Simulation summary

Compound, System, Functional, Remark, log10(rate on TiN(100) / rate on SiO2) at 250 °C
clean TiN(100) vs. a-SiO2 with 4.1 OH/nm², "initial uptake of MoCl5 after the inhibitor (dimethylamino)trimethylsilane (100 Pa; a full layer wherever it stays), precursor at 10 Pa", transition-state theory on r2SCAN+rVV10 (no better than guessing on published processes), "this method missed its lab check on sticking probabilities; first steps on ideal surfaces, not a film's selectivity; one patch of a glass that a learned potential made; the slab has a lower form; this approach missed its lab check on selectivity", 16.2